rubidium praseodymium actinium selenide (Rb3PrAc2Se6) in C2/m / r2SCAN+rVV10 / cell volume per atom 34.9 A^3/atom